First-principles data

Calculations on MgHgSn (space group No. 216) with r2SCAN+rVV10 yield a spin polarisation of the current, negative for the minority spin of 0.00 %, a root-mean-square Fermi velocity of 9.94 10⁵ m/s, a lowest plasma frequency of any direction of 4.63 eV, a resistivity times mean free path of 23.5 10⁻¹⁶ Ω m², a resistivity times mean free path, along the best axis of 23.5 10⁻¹⁶ Ω m² and a resistivity times mean free path, along the worst axis of 23.5 10⁻¹⁶ Ω m².